monoclinic Zn2GeSiN4 (space group P21), +1.5% biaxial strain in the (100) plane by GGA-PBE -> unit-cell parameter a 5.350 Å, lattice parameter b 5.230 Å, lattice parameter c 6.502 Å, crystallographic density Dx 5.249 g cm⁻³, mean distance to the closest neighbouring atom 1.866 Å, minimum distance from Ge to its nearest neighbors 1.871 Å
cubic NiReGe (space group F-43m) by rSCAN (remark: doubtful) -> volume 15 A^3/atom